First-principles data

Compound, System, Theory, Remark, Harmonic vibrational frequency (intensity-weighted average) [cm⁻¹]
α-cristobalite SiO2(101) with 4.9 single silanols per nm², "band of the bend of OH bonded to Si (mixed with the Si-O stretch of OH bonded to Si; motion of the slab's own bonds; 5 modes per cell) at the reacting site after the step Sn-O-H* + HfCl4 → Sn-O-HfCl3* + HCl (earlier: SnCl4 binds at O-H and loses Cl as HCl, then H2O replaces the grafted group's Cl with OH, releasing HCl (three times)), 1.6 nm² cell", rev-vdW-DF2, such values missed their lab check in r2SCAN+rVV10; the product may have lower forms, 873